pristine Ta(110), surface Ta atom (bonded to 10 Ta, and to Ru of the adsorbate; 0.1 Å above the adsorbate-free surface's top heavy atom; one of 2 alike) beside the adsorbed product of the step RuCp2 → Ru(C5H5)* + C5H5*, adsorption density 0.81 nm⁻² by r²SCAN on r²SCAN+rVV10 geometries (remark: the product may have lower forms) → net Bader charge of the tantalum atom in the ground state 0.21 e, QTAIM charge of Ta in the presence of the core hole, including the hole's charge -0.52 e